DFT results

an extra Sb atom in organosilicate glass (SiCOH) with CH2 as a quarter of its bridges, charge +2, Fermi level at mid-gap, mean over cells' lowest sites; PBEsol on r2SCAN geometries (remark: not checked against measurements; the glass is a bond-switching model); solution energy (against bulk Sb) 5.80 eV; solution energy (against a free Sb atom) 2.70 eV
nickel monosilicide (NiSi) (space group Pnma, no. 62), substitutional Ge impurity at the Si site (Ge_Si), element-rich limits at μi = μi(pure element) or where a vacancy formation energy reaches zero, other compounds neglected; optB86b-vdW on r2SCAN geometries (remark: not checked against measurements); solution energy (Ni-rich, Ge from bulk Ge) -0.55 eV; solution energy (Si-rich, Ge from bulk Ge) 0.43 eV
an extra Al atom in amorphous SiOₓ with x = 1.5, charge +2, Fermi level at mid-gap, mean over cells' lowest sites; r2SCAN (remark: not checked against measurements; the glass is a bond-switching model; charge or spin leaves the guest in some cells); solution energy (against bulk Al) 3.70 eV; solution energy (against a free Al atom) 0.11 eV
a-C:H network whose H atomic fraction is 36% (represented by C96H54), one Ar atom, at the minimum-energy site of one simulation cell, centre 2.4 Å from the closest atom of the guest-free glass, closest contact Ar···H = 2.55 Å; r2SCAN on r2SCAN+rVV10 geometries (remark: not checked against measurements; the glass is a bond-switching model); solution energy (from the free gas, negative if bound) 0.21 eV
non-crystalline SiOCN with 11 atom % H (represented by Si40O40N18C10H14), one Ne atom, at the minimum-energy site of one simulation cell, centre 2.91 Å from the closest atom of the guest-free glass, closest contact Ne···H = 2.91 Å; r2SCAN+rVV10 (remark: not checked against measurements; the glass is a bond-switching model); solution energy (from the free gas, negative if bound) -0.15 eV; zero-point correction to the solution energy 0.01 eV
SiO2 in the amorphous state, one HCl molecule, at the minimum-energy site of one simulation cell, centre 3.11 Å from the closest atom of the guest-free glass, closest contact H···O = 1.85 Å; r2SCAN+rVV10 (remark: not checked against measurements; a learned potential made the glass); solution energy (from the free gas, negative if bound) -0.42 eV; zero-point correction to the solution energy 0.05 eV
TiAlN2 (space group I4_1/amd, no. 141), substitutional Cu impurity at the N site (Cu_N), chemically ordered alloy; PBEsol on r2SCAN geometries (remark: not checked against measurements); solution energy (against bulk Cu and N2) 7.93 eV
an extra Al atom in phosphosilicate glass with one P to eight Si, charge +3, Fermi level at mid-gap, mean over cells' lowest sites; DD-PBE0 on r2SCAN geometries (remark: not checked against measurements; the glass is a bond-switching model); solution energy (against a free Al atom) -2.64 eV
HfO2 in the amorphous state, one He atom, at the minimum-energy site of one simulation cell, centre 2.14 Å from the closest atom of the guest-free glass, closest contact He···O = 2.25 Å; PBE0-D3(BJ) on r2SCAN+rVV10 geometries (remark: not checked against measurements; a learned potential made the glass); solution energy (from the free gas, negative if bound) 0.39 eV
Ti (space group P63/mmc), interstitial Cu; PBEsol on r2SCAN geometries (remark: not checked against measurements; it pushes an atom of Ti off its site); solution energy (against bulk Cu) 1.89 eV
single interstitial Al atom in a-Al3O3N, net charge +3, Fermi energy at midgap, cell average over ground-state sites; HSE06 on r2SCAN geometries (remark: not checked against measurements; a learned potential made the glass; the glass settled further in some cells); solution energy (against a free Al atom) -4.64 eV
scandium trialuminide (Al3Sc) (space group Pm-3m, no. 221), substitutional Fe impurity at the Sc site (Fe_Sc); r2SCAN (remark: not checked against measurements); solution energy (against bulk Fe and bulk Sc) 2.49 eV
titanium mononitride (TiN) (space group Fm-3m, no. 225), substitutional Mn impurity at the N site (Mn_N), element-rich limits at μi = μi(pure element) or where a vacancy formation energy reaches zero, other compounds neglected; PBEsol on r2SCAN geometries (remark: not checked against measurements); solution energy (Ti-rich, Mn from bulk Mn) 4.82 eV; solution energy (N-rich, Mn from bulk Mn) 7.36 eV
single interstitial Nb atom in a-Ti42C17N41, initial guess: largest voids, structure relaxed, mean across sites; PBEsol on r2SCAN geometries (remark: not checked against measurements; a learned potential made the glass); solution energy (against bulk Nb) -1.55 eV
trimolybdenum silicide (Mo3Si) (space group Pm-3n, no. 223), O in an interstitial position (O_i), lowest-energy site, O referenced to gas-phase O2; r2SCAN+rVV10 on rescaled r2SCAN geometries (remark: not checked against measurements); solution energy (without zero-point energy) 0.51 eV; solution energy (with zero-point energy from r2SCAN) 0.57 eV
ruthenium aluminide (RuAl) (space group Pm-3m, no. 221), substitutional Zn impurity at the Ru site (Zn_Ru), element-rich limits at μi = μi(pure element) or where a vacancy formation energy reaches zero, other compounds neglected; optB86b-vdW on r2SCAN geometries (remark: not checked against measurements); solution energy (Ru-rich, Zn from bulk Zn) 0.42 eV; solution energy (Al-rich, Zn from bulk Zn) -0.84 eV
an extra Ni atom in amorphous Al2O3, charge +2, Fermi level at mid-gap, mean over cells' lowest sites; DD-PBE0 on r2SCAN geometries (remark: not checked against measurements; a learned potential made the glass; the glass settled further in some cells; this method may prefer other sites); solution energy (against a free Ni atom) -3.33 eV
atomic Ca incorporated interstitially in a-C:H ([H] = 36 at.%), net charge +1, Fermi energy at midgap, cell average over ground-state sites; DD-PBE0 on r2SCAN geometries (remark: not checked against measurements; the glass is a bond-switching model; the glass settled further in some cells; charge or spin leaves the guest in some cells); solution energy (against a free Ca atom) -1.15 eV
tantalum disilicide (TaSi2) (space group P6_222, no. 180), substitutional Cu impurity at the Ta site (Cu_Ta), element-rich limits at μi = μi(pure element) or where a vacancy formation energy reaches zero, other compounds neglected; PBEsol on r2SCAN geometries (remark: not checked against measurements); solution energy (Ta-rich, Cu from bulk Cu) 3.11 eV; solution energy (Si-rich, Cu from bulk Cu) 1.37 eV
titanium diboride (TiB2) (space group P6/mmm, no. 191), substitutional Al impurity at the B site (Al_B), element-rich limits at μi = μi(pure element) or where a vacancy formation energy reaches zero, other compounds neglected; PBEsol on r2SCAN geometries (remark: not checked against measurements; may not be converged with the cell's size); solution energy (Ti-rich, Al from bulk Al) 3.04 eV; solution energy (B-rich, Al from bulk Al) 4.74 eV
porous carbon-doped oxide (SiCOH) with a methyl-to-silicon ratio of 2:3 (Si27C18O45H54 supercell), one CO2 molecule, at the minimum-energy site of one simulation cell, centre 2.64 Å from the closest atom of the guest-free glass, closest contact O···H = 2.58 Å; PBE0-D3(BJ) on r2SCAN+rVV10 geometries (remark: not checked against measurements; the glass is a bond-switching model); solution energy (from the free gas, negative if bound) -0.34 eV
single interstitial Mg atom in a-Zr2Al2O7, net charge +2, Fermi energy at midgap, cell average over ground-state sites; DD-PBE0 on r2SCAN geometries (remark: not checked against measurements; a learned potential made the glass); solution energy (against a free Mg atom) -4.70 eV
zirconium monocarbide (ZrC) (space group Fm-3m, no. 225), substitutional Ru impurity at the C site (Ru_C), element-rich limits at μi = μi(pure element) or where a vacancy formation energy reaches zero, other compounds neglected; r2SCAN (remark: not checked against measurements); solution energy (Zr-rich, Ru from bulk Ru) 5.20 eV; solution energy (C-rich, Ru from bulk Ru) 6.35 eV
HfSiO4 in the amorphous state, one H2 molecule, at the minimum-energy site of one simulation cell, centre 3.12 Å from the closest atom of the guest-free glass, closest contact H···O = 2.76 Å; PBE0-D3(BJ) on r2SCAN+rVV10 geometries (remark: not checked against measurements; a learned potential made the glass); solution energy (from the free gas, negative if bound) -0.19 eV